First-principles data

## (111) RhNi2Hf surface (P4/mmm)
learned potential, on a structure that it relaxed and DFT didn't results
machine-learning force field (MLFF) adsorption energy ΔE_ads of N at a geometry relaxed only with the MLFF: -0.36 eV
machine-learning force field (MLFF) adsorption energy ΔE_ads of O at a geometry relaxed only with the MLFF: -0.91 eV
E_ads(N) − E_ads(O) from an MLIP (MLIP-relaxed structure, no DFT relaxation): 0.548 eV